Within DD-RSH-CAM, a potassium atom occupying a gallium lattice site (K_Ga) in gallium antimonide (GaSb) is found to have a nearest-neighbor K-Sb distance (charge state 0) of 3.04 Å, a displacement of K from the lattice site in charge state 0 of 1.53 Å, a nearest-neighbor K-Sb distance (charge state -2) of 2.99 Å and a displacement of K from the lattice site in charge state -2 of 1.43 Å.